Simulation summary

Crystal	Space group	System	Method	Remark	Result
amorphous phase of In-Ga-Zn-O with 2:1:3 cation stoichiometry	-	H atom (neighbours Zn at 1.62 Å (which has 3 O), Zn at 1.74 Å (3 O); nearest O at 2.55 and 2.61 Å; H at 2.19 Å) at an O vacancy holding two H (charge 0; as two H on metals; the missing O was bonded to 1 In, 1 Ga and 2 Zn; nearest metals Ga at 1.9 Å, Zn at 2.1 Å, Zn at 2.1 Å, In at 2.4 Å and Zn at 3.3 Å)	LAK on r2SCAN geometries	such values missed their lab check, which had only other elements; a learned potential made the glass	C_Q (e²qQ/h) of ²H 0.082 MHz; asymmetry parameter of the nuclear quadrupole interaction 0.11
gas-phase dissociation Hdmpd → CH3C(CH)CH3 + CH3CCH2	-	parent molecule: 2,4-dimethyl-1,3-pentadiene	CCSD(T)//ωB97X-D3(BJ)	not checked against measurements	BDE(0 K) 4.73 eV
NiP2Zr	#129	r2SCAN-relaxed structure	HSE06	-	vF (Fermi-surface average) 7.69 ×10⁵ m/s
amorphous In-Zn oxide (In:Zn = 1:3)	-	11 O atoms (those within 4 Å of the defect) at an O vacancy (charge +2; the missing O was bonded to 1 In and 4 Zn; nearest metals Zn at 2.0 Å, Zn at 2.0 Å, In at 2.3 Å, Zn at 2.8 Å and Zn at 2.9 Å)	r2SCAN	not checked against measurements; a learned potential made the glass; without the cell's charged background, about 0.2 eV higher per unit of positive charge	average initial-state O 1s BE shift vs. the same atoms in the defect-free cell 0.16 eV
the gas-phase dissociative ionization e⁻ + CH2FCHF → C2H3F⁺ + F + 2 e⁻	-	parent molecule: 1,2-difluoroethyl radical	PBE0-D3(BJ)//ωB97X-D3(BJ)	not checked against measurements	thermodynamic threshold energy at 0 K 12.14 eV
C	Fd-3m	I on C's site, charge +1, no free-carrier scattering, 1e20 defects/cm³	r2SCAN + T-matrix and Boltzmann transport	this method missed its lab check on dopants that give free carriers	relative reduction in κph (300 K) 85 %; extra thermal resistivity at T = 300 K 2.5 m K/kW
indium gallium zinc oxide (ZnInGaO4)	#160	Mg_Zn, ordered structure, neutral defect, directionally averaged	r2SCAN + T-matrix and Boltzmann transport	this method missed its lab check; the real, disordered material conducts heat much less well	critical defect density nc for a 10% loss of lattice thermal conductivity (LTC) at 300 K 2.1e+20 per cm³
Zn(C6H5O)(H2O)5⁺ (aq)	-	octahedral, singlet, ligand bound by 1 phenolic O; ligand, in any protonation state: phenolate	B3LYP-D4/C-PCM with no outer waters	-	oxygen–hydrogen bond length for the most positive hydrogen 0.971 Å; ZPE correction 564.0 kJ mol⁻¹; coordination number of Zn 6
P42/nmc-phase Hf0.5Zr0.5O2 whose cation sites are 12.5% Y and whose O sites are 3.12% vacant, the vacancies compensating the dopant	-	in-plane lattice fixed to the polar phase's (001) plane at +2% biaxial strain, most stable orientation of this phase, one Hf14Zr14Y4O62 special quasirandom structure	r2SCAN	not checked against measurements; the tetragonal cell is distorted, and is tetragonal only on average	theoretical bandgap energy (counting any defect levels) 4.4 eV
Rh	Fm-3m	He trapped at a vacancy	PBEsol on rescaled r2SCAN geometries	not checked against measurements	log₁₀(N_vac/N_host) for a trapped He fraction of 0.5 at T = 100 °C -48.3; log₁₀(N_vac/N_host) for a trapped He fraction of 0.5 at T = 400 °C -26.4; log₁₀(N_vac/N_host) for a trapped He fraction of 0.5 at T = 800 °C -16.3
Mo2SbS2	P21/m	r2SCAN structure, axes b < a < c	LAK + Boltzmann transport with a constant mean free path	the same calculation in r2SCAN missed its lab check; so anisotropic that a polycrystal's value can lie far from the mean	Hall carrier density at 295 K from the absolute value of the average Hall coefficient 1.44 ×10²² cm⁻³; Hall mobility at 295 K normalized to a 1 nm mean free path 1.54 cm²/(V s)
C2H6 on CH3-passivated amorphous SiO2 with 4.1 Si-bound CH3 groups per square nanometre	-	adsorbed without dissociation, 0.69/nm²	r2SCAN+rVV10	one small patch, and a learned potential made the glass	closest nonbonded H···H contact between adsorbate and surface 2.25 Å; largest Δr(C–H) upon adsorption 0.002 Å; largest change in C–C bond distance upon adsorption 0.001 Å
anatase TiO2 with 2 Al for Ti and 1 O vacancy in 8 formula units	-	lowest arrangement found, (001) film at 0% biaxial strain, space group P-1	r2SCAN+rVV10	not checked against measurements; the anatase cell is partly reconstructed	strain energy E_strain relative to the zero-stress cell 0.0 meV per formula unit; average in-plane stress (tensile positive) 0.0 GPa
CH2NH2* dissociation to CHNH2* + H* at the (10-15) surface of ruthenium	-	-	r2SCAN+rVV10//rev-vdW-DF2	the same calculation in rev-vdW-DF2 missed its lab check	ETS − EIS, with the adsorbed reactant as initial state 0.65 eV
6H-CaAlSi	P63/mmc	r2SCAN structure	r2SCAN	-	ballistic conductance per unit area across the (0001) plane 0.165 ×10¹⁵ S/m²; ballistic conductance per unit area across the (10-10) plane 0.379 ×10¹⁵ S/m²; ballistic conductance per unit area across the (11-20) plane 0.377 ×10¹⁵ S/m²; ballistic conductance per unit area across the (10-11) plane 0.377 ×10¹⁵ S/m²
polar Pca2₁ phase of ZrO2 with 6.25 cat.% Sc and compensating vacancies on 1.56% of O sites	-	(111) epitaxial film, biaxial strain of +2%, alloy modelled by one Zr30Sc2O63 SQS, spatially uniform switching by oxygen transit through the metal planes, via Pbcm	r2SCAN+rVV10	-	transition-state volume per cation 34.15 Å³; theoretical bandgap energy (at the transition state) 3.7 eV